Simulation summary

* non-crystalline In–Ga–Zn oxide with [In]:[Ga]:[Zn] = 3:1:2, In atom (with a share of the trapped electrons; neighbours O at 2.13, 2.14, 2.19 and 2.24 Å; nearest metal In at 2.78 Å; 2.05 Å from the defect) at an O vacancy (charge 0; the missing O was bonded to 3 In and 1 Ga; nearest metals In at 1.9 Å, In at 2.1 Å, In at 2.3 Å, Ga at 2.9 Å and Zn at 3.3 Å): LAK on r2SCAN geometries (remark: such values missed their lab check, which had only other elements; a learned potential made the glass) ¹¹⁵In NQCC (C_Q) -173 MHz, electric field gradient asymmetry parameter 0.51
* substitutional F on the O site in amorphous In-Ga-O (In:Ga = 1:5), O site originally coordinated by two Ga at 1.83 and 1.85 Å and one In at 2.13 Å: DD-PBE0 (remark: a learned potential made the glass; not checked against measurements; one site in one model) Fermi level, counted upwards from the conduction band minimum, at which the ion takes two electrons and parts into a neutral O vacancy and a distant ion (charge +1) -0.17 eV
* interfacial O-vacancy–NH complex at the a-HfO2/1L-WS2 interface, distance from interface 1 into the amorphous HfO2: 1.1 Å: HSE06+D3(BJ) (remark: one site in one model; the defect moves or rebonds away from this site; a lower structure may be missing; the passivant doesn't stay bonded at the defect; not checked against measurements) energy released on binding a free NH radical (positive if bound), charge +2 throughout 2.47 eV, binding energy (positive if bound) relative to a free NH radical (Fermi level at the VBM of monolayer WS2) 2.47 eV
* S substituting for Si at the coincidence interface of tetragonal MoSi2(110) with N-terminated TiN(111), one solute atom per 0.71 nm², matched at 4:9 surface cells, rotated by 0.1°, TiN strained by 0.9% and 0.6%: DFT-r2SCAN (remark: not checked against measurements; an idealized interface, with no sites tried inside the TiN) minimum segregation energy over all sites, relative to a substitutional site in bulk MoSi2 (negative if bound) -1.62 eV
* decomposition of surface-bound CH3CH2OH to surface-bound CH3CHOH and H on Ru(0001) with 2.0 coadsorbed CH2CHCHCH2 per nm², A = 1.02 nm²: harmonic transition-state theory on RPBE//rev-vdW-DF2 (remark: any barrier to entering the layer is left out) base-10 logarithm of the reaction probability per incident gas molecule at 300 °C, if not blocked by the layer -13.7
* adsorbed CHC → adsorbed C2 + adsorbed H on θ-CuAl2(101) with Al/Cu termination: harmonic transition-state theory on RPBE//rev-vdW-DF2 (remark: the surface itself rearranges) log10 of the forward rate coefficient in s⁻¹ at 200 °C -1.8, log10 of the forward rate coefficient in s⁻¹ at 300 °C 0.9, log10 of the forward rate coefficient in s⁻¹ at 400 °C 2.7, common logarithm of the rate constant of the back reaction in s⁻¹ per site, at 300 °C and unit coverages 4.9
* monoclinic HfO2 (space group P21/c), La on Hf's site next to Nb on Hf's site, charge +1, spin 1/2, about C1 symmetry, nucleus: Hf with 7 O at 2.00 to 2.42 Å, 2.2 Å from the atom with the most spin: PBEsol on HSE06 geometries Voronoi spin population of the atom -0.009 electrons
* TiAl (titanium monoaluminide) (space group P4/mmm), L1₀ lattice, pulled along [101], remaining stresses relaxed: DFT-r2SCAN (remark: run without spin, though a magnetic state lies lower at the highest stress) true stress in tension at 13.8% strain 14.3 GPa, true stress in tension at 15% strain 14.3 GPa, true stress in tension at 17.5% strain 12.5 GPa